PET-MAD-S 1.6 (machine-learned potential) run on tantalum niobium silicide (TaNbSi2) (space group R-3m, rhombohedral) finished: G_VRH = 65.51 GPa, E_VRH = 172.1 GPa, C11 = 241.7 GPa, C12 = 86.31 GPa, C13 = 133.9 GPa, C33 = 194.8 GPa
SevenNet-0 (machine-learned potential) run on Ca-Mg-Au compound CaMgAu4 (space group F-43m, cubic) finished: G_VRH = 9.71 GPa, E_VRH = 28.12 GPa, C11 = 101.0 GPa, C12 = 82.87 GPa, C44 = 10.15 GPa, Poisson's ratio (Hill) = 0.447
PET-OMat-S (machine-learned potential) run on manganese nickel antimonide (MnNiSb2) (space group P-3m1, trigonal) (remark: not the ground state) finished: G_VRH = 40.66 GPa, E_VRH = 101.1 GPa, C11 = 102.8 GPa, C12 = 26.14 GPa, C13 = 56.34 GPa, C33 = 123.0 GPa
PET-OMat-S (machine-learned potential) run on Co-Fe-Cu compound Co10FeCu (space group Cm, monoclinic) finished: G_VRH = 80.97 GPa, E_VRH = 199.5 GPa, Poisson's ratio (Hill) = 0.232, aggregate compressional wave velocity VP = 5.080 km/s, isotropic aggregate VS = 3.002 km/s, Debye temperature from elastic constants = 446.4 K
vdW-DF-C09 run on BaCaTe2 (space group P4/mmm), on the lattice of BaSrTe2 finished: G_VRH = 21.96 GPa, E_VRH = 54.11 GPa, C11 = 57.91 GPa, C12 = 31.50 GPa, C13 = 10.81 GPa
MACE-MPA-0 (machine-learned potential) run on Hf7Co6 (space group R-3m) finished: G_VRH = 53.54 GPa, E_VRH = 143.8 GPa, C11 = 258.4 GPa, C12 = 96.39 GPa, C13 = 102.7 GPa, C33 = 256.6 GPa
PET-OMat-S (machine-learned potential) run on strontium lead telluride (SrPb2Te3) (space group Immm, orthorhombic), in the unit cell of SrSn2Te3 finished: G_VRH = 21.00 GPa, E_VRH = 54.44 GPa, Poisson's ratio (Hill) = 0.296, aggregate compressional wave velocity VP = 3.217 km/s, isotropic aggregate VS = 1.731 km/s, Debye temperature from elastic constants = 176.0 K
SevenNet-0 (machine-learned potential) run on Ta-Cr compound Ta2Cr (space group I4/mmm, tetragonal) (remark: doubtful: it relaxed to a cell whose proportions differ from the given one's by over 8%) finished: G_VRH = 24.86 GPa, E_VRH = 71.76 GPa, C11 = 277.4 GPa, C12 = 163.4 GPa, C13 = 197.3 GPa, C33 = 226.2 GPa
MACE-MPA-0 (machine-learned potential) run on chromium tin carbide (Cr2SnC) (space group R3m, rhombohedral) finished: G_VRH = 22.46 GPa, E_VRH = 62.98 GPa, C11 = 165.8 GPa, C12 = 101.9 GPa, C13 = 62.29 GPa, C33 = 179.7 GPa
SevenNet-l3i5 (machine-learned potential) run on manganese cobalt germanide (Mn3Co4Ge) (space group P4/mmm, tetragonal) (remark: doubtful: it relaxed to a cell whose proportions differ from the given one's by over 8%) finished: G_VRH = 61.72 GPa, E_VRH = 162.1 GPa, C11 = 172.4 GPa, C12 = 106.3 GPa, C13 = 152.5 GPa, C33 = 215.4 GPa
r²SCAN run on Na9PTe3 (space group Pm-3m, cubic) finished: G_VRH = 14.52 GPa, E_VRH = 35.82 GPa, C11 = 36.04 GPa, C12 = 15.61 GPa, C44 = 18.37 GPa
GFN1-xTB (tight binding) run on W-Ru compound WRu8 (space group I4/mmm, tetragonal) finished: G_VRH = 143.1 GPa, E_VRH = 352.6 GPa, C11 = 450.1 GPa, C12 = 59.08 GPa, C13 = 152.8 GPa, C33 = 345.0 GPa
PET-OMat-S+D3(BJ) (machine-learned potential) run on Bi4STe2 (space group R-3m, rhombohedral), in the unit cell of Sb4Te2S (remark: doubtful: it relaxed to a cell whose proportions differ from the given one's by over 8%) finished: G_VRH = 17.61 GPa, E_VRH = 48.87 GPa, C11 = 95.87 GPa, C12 = 52.10 GPa, C13 = 68.72 GPa, C33 = 84.06 GPa
MACE-MPA-0 (machine-learned potential) run on Sr2CoZnO2S2 (space group P3m1) finished: G_VRH = 27.62 GPa, E_VRH = 71.32 GPa, C11 = 91.87 GPa, C12 = 39.25 GPa, C13 = 38.01 GPa, C33 = 97.90 GPa
GGA-PBEsol run on potassium lanthanum titanium oxide (KLaTi2O6) (space group P4/mmm, tetragonal) finished: G_VRH = 107.1 GPa, E_VRH = 270.5 GPa, C11 = 335.2 GPa, C12 = 97.21 GPa, C13 = 124.0 GPa
PET-MAD-S 1.6 (machine-learned potential) run on AsBa4ITe2 (space group I4/mmm, tetragonal) finished: G_VRH = 16.47 GPa, E_VRH = 41.34 GPa, C11 = 70.12 GPa, C12 = 9.03 GPa, C13 = 9.42 GPa, C33 = 57.66 GPa
SevenNet-l3i5 (machine-learned potential) run on Co-Pt-Pd-Ni compound Co3PtPdNi7 (space group Pmmm, orthorhombic) finished: G_VRH = 84.59 GPa, E_VRH = 224.4 GPa, Poisson's ratio (Hill) = 0.326, aggregate compressional wave velocity VP = 5.602 km/s, isotropic aggregate VS = 2.844 km/s, Debye temperature from elastic constants = 417.2 K
GGA-PBEsol run on beryllium silver tin sulfide (BeAg2SnS4) (space group I-42m, tetragonal) finished: G_VRH = 22.29 GPa, E_VRH = 60.47 GPa, C11 = 82.59 GPa, C12 = 60.62 GPa, C13 = 61.15 GPa
MACE-MPA-0 (machine-learned potential) run on Lu3GeS2 (space group C2/c) finished: G_VRH = 51.72 GPa, E_VRH = 129.6 GPa, Poisson's ratio (Hill) = 0.253, aggregate compressional wave velocity VP = 4.245 km/s, isotropic aggregate VS = 2.441 km/s, Debye temperature from elastic constants = 292.1 K
PET-OMAD-S (machine-learned potential) run on C3Hf2OTi2 (space group R-3m, rhombohedral), P = 15 GPa finished: G_VRH = 173.4 GPa, E_VRH = 431.7 GPa, C11 = 521.5 GPa, C12 = 161.3 GPa, C13 = 182.9 GPa, C33 = 442.3 GPa
GGA-PBEsol run on Mg2Y2O5 (space group P63/mmc) finished: G_VRH = 50.02 GPa, E_VRH = 132.5 GPa, C11 = 213.1 GPa, C12 = 133.9 GPa, C13 = 63.10 GPa
BEEF-vdW run on As2Ga4NP (space group P-4m2, tetragonal) finished: G_VRH = 47.16 GPa, E_VRH = 117.0 GPa, C11 = 144.1 GPa, C12 = 31.36 GPa, C13 = 50.92 GPa, C33 = 120.1 GPa
EAM (force field) run on Fe2Pt3Co7 (space group C2/m) finished: G_VRH = 50.96 GPa, E_VRH = 140.1 GPa, Poisson's ratio (Hill) = 0.375, aggregate compressional wave velocity VP = 4.432 km/s, isotropic aggregate VS = 1.984 km/s, Debye temperature from elastic constants = 292.2 K
GGA-PBEsol run on AsBr2ClSr3 (space group P4/mmm, tetragonal) finished: G_VRH = 20.80 GPa, E_VRH = 51.64 GPa, C11 = 83.39 GPa, C12 = 9.63 GPa, C13 = 8.40 GPa
MACE-MPA-0 (machine-learned potential) run on magnesium ruthenium phosphide (MgRu2P) (space group Cmcm, orthorhombic) finished: G_VRH = 69.96 GPa, E_VRH = 179.7 GPa, Poisson's ratio (Hill) = 0.284, aggregate compressional wave velocity VP = 5.584 km/s, isotropic aggregate VS = 3.066 km/s, Debye temperature from elastic constants = 418.6 K
GGA-PBEsol run on BrNdS (space group P4/nmm, tetragonal) finished: G_VRH = 28.13 GPa, E_VRH = 73.45 GPa, C11 = 87.66 GPa, C12 = 48.09 GPa, C13 = 40.87 GPa, C33 = 139.5 GPa
GGA-PBEsol run on CdTe (cadmium telluride) (space group P6_422, hexagonal) finished: G_VRH = 17.18 GPa, E_VRH = 45.95 GPa, C11 = 65.67 GPa, C12 = 31.64 GPa, C13 = 39.63 GPa, C33 = 73.85 GPa [measured: CdTe (F-43m): shear modulus = 14 GPa (polycrystal, 298 K); CdTe (zincblende, F-43m): Young's modulus = 37 GPa]
PET-MAD-S 1.6 (machine-learned potential) run on magnesium mercury zinc sulfide (MgHgZn3S5) (space group Imm2, orthorhombic) finished: G_VRH = 25.36 GPa, E_VRH = 67.58 GPa, Poisson's ratio (Hill) = 0.333, aggregate compressional wave velocity VP = 4.733 km/s, isotropic aggregate VS = 2.370 km/s, Debye temperature from elastic constants = 285.1 K
PET-MAD-S 1.6 (machine-learned potential) run on As3NRu2 (space group Pm, monoclinic) finished: G_VRH = 113.2 GPa, E_VRH = 278.8 GPa, Poisson's ratio (Hill) = 0.232, aggregate compressional wave velocity VP = 6.264 km/s, isotropic aggregate VS = 3.700 km/s, Debye temperature from elastic constants = 497.5 K
PET-OMAD-S (machine-learned potential) run on rubidium strontium cadmium phosphide (Rb2SrCdP2) (space group P-4m2, tetragonal) finished: G_VRH = 13.08 GPa, E_VRH = 33.46 GPa, C11 = 44.64 GPa, C12 = 19.50 GPa, C13 = 15.02 GPa, C33 = 39.90 GPa
MACE-MPA-0 (machine-learned potential) run on CrB-type GeY finished: G_VRH = 53.85 GPa, E_VRH = 131.1 GPa, Poisson's ratio (Hill) = 0.217, aggregate compressional wave velocity VP = 5.056 km/s, isotropic aggregate VS = 3.041 km/s, Debye temperature from elastic constants = 351.9 K
PET-OMat-S (machine-learned potential) run on Pt-Ni compound PtNi3 (space group I4/mmm, tetragonal) finished: G_VRH = 86.30 GPa, E_VRH = 227.3 GPa, C11 = 279.9 GPa, C12 = 171.9 GPa, C13 = 168.8 GPa, C33 = 285.1 GPa